First-principles data

crystal & symmetry & system & method & work function Φ [eV] \\
\hline
tetragonal Ta$_4$Mo intermetallic & No. 139 & (001) facet, 8.2 Å film & r2SCAN+SOC & 3.89 \\